First-principles data

PBE+D3 run on Al7S4Se2SnTe2 in Cm, widely separated impurity pair (remark: doubtful: it includes the strain energy of another functional's geometry) finished: pair binding energy (negative = bound) = 0.106 eV
SevenNet-0 (machine-learned potential) run on BC8, sheet, close pair finished: pair binding energy (negative = bound) = 0.871 eV
DFT (PBE) run on Al7AuSc8 in I4/mmm, short dopant–dopant distance (remark: doubtful) finished: pair binding energy (negative = bound) = -0.254 eV
GFN1-xTB (tight binding) run on Ge7SSi8 in Cm, short dopant–dopant distance (remark: doubtful: the reference from which the result counts may be unsound) finished: pair binding energy (negative = bound) = 0.640 eV
r2SCAN meta-GGA run on Ge16Sb2Si15Sn3 in Cm, short dopant–dopant distance (remark: doubtful: it includes the strain energy of another functional's geometry) finished: pair binding energy (negative = bound) = 0.021 eV
r2SCAN+rVV10 run on Bi2ClO7V2 in P1, short dopant–dopant distance (remark: doubtful: it includes the strain energy of another functional's geometry) finished: pair binding energy (negative = bound) = -0.228 eV
r2SCAN meta-GGA run on N5Re18Se in P1, short dopant–dopant distance (remark: doubtful: it includes the strain energy of another functional's geometry) finished: pair binding energy (negative = bound) = -0.592 eV
LAK run on Mg9STe8 in Cm, middle dopant pair (remark: doubtful: it includes the strain energy of another functional's geometry) finished: pair binding energy (negative = bound) = -0.125 eV
AM05 run on In2N7SSc2Y4 in Imm2, widely separated impurity pair (remark: doubtful: it includes the strain energy of another functional's geometry) finished: pair binding energy (negative = bound) = 0.168 eV
optB86b-vdW run on GaGe8Si3 in P1, widely separated impurity pair (remark: doubtful: it includes the strain energy of another functional's geometry) finished: pair binding energy (negative = bound) = -0.036 eV
r2SCAN meta-GGA run on Ag2MgNa5O4 in P1, middle dopant pair (remark: doubtful: it includes the strain energy of another functional's geometry) finished: pair binding energy (negative = bound) = -0.701 eV
DFT-LDA run on AgCu7N3Pb in Cm, middle dopant pair (remark: doubtful: it includes the strain energy of another functional's geometry) finished: pair binding energy (negative = bound) = -0.837 eV
DFT (PBE) run on Al8GeP7 in P-4m2, widely separated impurity pair (remark: doubtful) finished: pair binding energy (negative = bound) = -0.213 eV
r2SCAN meta-GGA run on SbSi7 in Amm2, middle dopant pair finished: pair binding energy (negative = bound) = 0.166 eV
LAK run on Al7As12Ga7Sb2 in P1, short dopant–dopant distance (remark: doubtful: it includes the strain energy of another functional's geometry) finished: pair binding energy (negative = bound) = 0.069 eV
r2SCAN meta-GGA run on P2S13Zn15 in P1, widely separated impurity pair (remark: doubtful) finished: pair binding energy (negative = bound) = -0.104 eV
RPBE run on Al6As2GeInP6 in P1, short dopant–dopant distance (remark: doubtful: it includes the strain energy of another functional's geometry) finished: pair binding energy (negative = bound) = -0.049 eV
PBE+D3 run on Cl2Se16Sn9 in C2/m, middle dopant pair (remark: doubtful: it includes the strain energy of another functional's geometry) finished: pair binding energy (negative = bound) = 0.018 eV
DFT-LDA run on InGa7As7Se in P1, far pair (remark: doubtful: it includes the strain energy of another functional's geometry) finished: pair binding energy (negative = bound) = 0.117 eV
r2SCAN+SOC run on ClP7Th3Y in Pm, middle dopant pair (remark: doubtful: it includes the strain energy of another functional's geometry) finished: pair binding energy (negative = bound) = 0.356 eV
DFT-LDA run on Sr8H8Br7Cl in C2/m, close pair (remark: doubtful: it includes the strain energy of another functional's geometry) finished: pair binding energy (negative = bound) = -0.020 eV
DFT (PBE) run on ClO8Y6 in P1, short dopant–dopant distance finished: pair binding energy (negative = bound) = 0.030 eV
PBE+D3(BJ) run on As7Ga8Sb in Fmm2, short dopant–dopant distance (remark: doubtful: it includes the strain energy of another functional's geometry) finished: pair binding energy (negative = bound) = -0.032 eV
CHGNet 0.3.0 (machine-learned potential) run on Si9C8As in R3m, far pair finished: pair binding energy (negative = bound) = -0.414 eV
PBE+D3 run on Ga12SbSe3Te8 in P31m, middle dopant pair (remark: doubtful: it includes the strain energy of another functional's geometry) finished: pair binding energy (negative = bound) = 0.074 eV
r2SCAN meta-GGA run on AsGe11Si4 in Cm, middle dopant pair (remark: doubtful: it includes the strain energy of another functional's geometry) finished: pair binding energy (negative = bound) = 0.037 eV
SevenNet-l3i5+D3(BJ) (machine-learned potential) run on Hf2PS15Sn6 in Cm, widely separated impurity pair finished: pair binding energy (negative = bound) = 0.271 eV
PET-OMat-S+D3(BJ) (machine-learned potential) run on Nb8As5P2Se in P1, far pair finished: pair binding energy (negative = bound) = 0.080 eV
DFT (PBEsol) run on As3In8P6Ru in Cm, short dopant–dopant distance (remark: doubtful) finished: pair binding energy (negative = bound) = -0.356 eV
DFT (PBE) run on BiGe5Si6 in P1, widely separated impurity pair (remark: doubtful: it includes the strain energy of another functional's geometry) finished: pair binding energy (negative = bound) = -0.256 eV
r2SCAN+D4 run on Al6CIn3N8 in P1, short dopant–dopant distance (remark: doubtful: it includes the strain energy of another functional's geometry) finished: pair binding energy (negative = bound) = -0.685 eV
PBEsol+D3(BJ) run on As15Te in C2/m, short dopant–dopant distance (remark: doubtful: it includes the strain energy of another functional's geometry) finished: pair binding energy (negative = bound) = -0.020 eV